Computed values

When interstitial nitrogen in the asymmetric Σ75 52.2° grain boundary (3 4̄ 0)/(2 1̄1 10) of body-centred cubic molybdenum (site ranked 104 of 147 from the most stable by a learned potential, 0.67 solute atoms per nm²) is calculated with RPBE (remark: not checked against measurements), the ΔE_seg (reference: solute at its most stable site in bulk Mo, negative = favourable) is -0.61 eV.